Relaxed structures from a DFT study of (2,4-dimethylpentadienyl)(ethylcyclopentadienyl)ruthenium adsorbed on bare α-MoO3(010)

They can include metastable forms and reference structures, such as a clean host or a free molecule. Learned potentials proposed many of the starting structures, and made any amorphous part.

The free adsorbate (C14H20Ru), relaxed in r2SCAN+rVV10:
35
C14H20Ru
Ru 0.027 -0.506 0.208
C 2.064 -0.51 1
C 1.906 0.711 0.279
C 2.068 2.082 0.86
C 1.562 3.206 -0.033
C 1.638 0.377 -1.082
C 1.635 -1.044 -1.21
C 1.901 -1.599 0.078
H 2.299 -0.591 2.05
H 1.565 2.115 1.829
H 3.133 2.239 1.066
H 0.508 3.068 -0.277
H 2.119 3.249 -0.97
H 1.671 4.172 0.461
H 1.461 1.083 -1.879
H 1.481 -1.598 -2.123
H 1.99 -2.648 0.315
C -1.398 0.951 0.95
C -1.836 0.454 -0.316
C -2.036 1.384 -1.482
C -1.967 -0.947 -0.556
C -1.522 -1.992 0.309
C -1.408 -3.379 -0.264
C -1.061 -1.707 1.631
H -1.118 2.002 0.955
H -1.865 0.637 1.872
H -1.391 2.259 -1.391
H -3.069 1.744 -1.502
H -1.827 0.897 -2.437
H -2.204 -1.238 -1.576
H -1.262 -3.367 -1.345
H -2.316 -3.951 -0.049
H -0.574 -3.913 0.194
H -1.649 -1.119 2.32
H -0.527 -2.523 2.113
